Computed values

crystal	space group	functional	mean distance between the mercury site and the 6 closest atoms [Å]
HgMg5O6	#12	PBE	2.356